Compound, Symmetry, Method, Remark, Highest Γ-point phonon frequency [cm-1]
MgCdSnS3, No. 156, PET-OMat-S (machine-learned potential), without LO-TO splitting, 277